Task: estimate the DFT (r2SCAN) result for HoFe2Si2 in I4/mmm.
Answer: volume 15.4 Å³ per atom